Simulation summary

| crystal | symmetry | theory | density [g/cm³] | energy relative to competing phases [meV/atom] | cohesive energy [eV/atom] | density of states at the Fermi level [per eV per atom] |
|---|---|---|---|---|---|---|
| rhombohedral Hf₈C₃N₂ | R3̄m | r²SCAN | 12.93 | -1 | 7.57 | 0.37 |
| Ga6As | R-3m | r²SCAN | 5.10 | 105 | 2.87 | 0.12 |